compound & symmetry & case & theory & result \\
\hline
MgSi$_2$O$_5$ & Cmcm & (001) slab, 19.2 Å slab & HSE12s & EA 3.12 eV \\
Y$_3$Pd$_2$Zn & P4/mmm & - & WC & near-Fermi-level density of states (DOS, window half-width ≈ 0.4 eV) 0.714 states/eV per atom \\
Nb2Pd4TlGa & Pmmm & - & DFT-r2SCAN & near-Fermi-level density of states (DOS, window half-width ≈ 0.4 eV) 0.644 states/eV per atom \\
TaMo$_4$ & I4/mmm & - & SOGGA & near-Fermi-level density of states (DOS, window half-width ≈ 0.4 eV) 0.487 states/eV per atom \\